DFT (r2SCAN) predicts that an In atom (bonded to 5 O and 1 H; to 6 O without the defect; 2.06 Å from the defect) at an O vacancy holding one H (charge +1; as H on metal; the missing O was bonded to 2 In and 1 Ga; nearest metals Ga at 1.9 Å, In at 2.1 Å, In at 2.2 Å, In at 3.4 Å and In at 3.6 Å) in amorphous indium-gallium oxide (2:1 In:Ga) (remark: not checked against measurements; a learned potential made the glass; without the cell's charged background, about 0.2 eV higher per unit of positive charge; with the core hole its sign may differ) has an In 1s binding energy shift without final-state effects, relative to the In average in the defect-free film of 0.65 eV and an initial-state chemical shift of the In 1s XPS binding energy from the same atom's defect-free value of 0.57 eV.